Within PBEsol, Ni incorporated on the B sublattice in CuBC4N4 (copper(I) tetracyanoborate) in P-43m (site fraction 1/4) is found to have an average bond length at the dopant site (4 nearest neighbors) of 1.808 Å and an atomic volume change ΔΩ/Ω0 of 0.635 %.
A neutral B interstitial in PdPt5 in P4/mmm (24-atom cell, Pt-rich growth conditions) was studied in PET-MAD-S 1.6 (machine-learned potential), where its E_f equals -0.83 eV.
MnCr2TeO8 in Cmmm was studied in PBEsol (remark: not the ground state), where its lowest zone-center optical phonon frequency (negative if imaginary) equals 92.00 1/cm.
Within B3LYP, a neutral Mg-on-Ca antisite in CaMgRb2Sb2 in P-4m2 (24-atom supercell) is found to have a calculated max. energy gap near EF of 2.119 eV and a calculated gap between the highest occupied and lowest unoccupied levels of 2.119 eV.